First-principles data

| Crystal | Space group | Theory | Remark | Piezoelectric stress constant (e15) [C/m2] | Piezoelectric stress constant (e22) [C/m2] | Piezoelectric stress constant (e31) [C/m2] | Piezoelectric stress constant (e33) [C/m2] |
|---|---|---|---|---|---|---|---|
| rhombohedral BiGaO3 | R3c | r²SCAN | signs depend on the cell's orientation | 3.27 | 1.59 | 2.72 | 3.49 |